{"compound": "Al₂InB₂As₅", "space_group": "P1, triclinic", "system": "ordered P1 structure with 50% unlike-atom pairs", "method": "MACE-MPA-0 (machine-learned potential)", "relative energy taking the Cm atomic ordering with 37% unlike-species pairs as zero [meV per atom]": 2.544}